First-principles data

r2SCAN+rVV10 gives LaLuAl2O6 (I-42m) (+2% uniaxial strain along [110], other dimensions held) an electron effective mass of 0.73 m_e.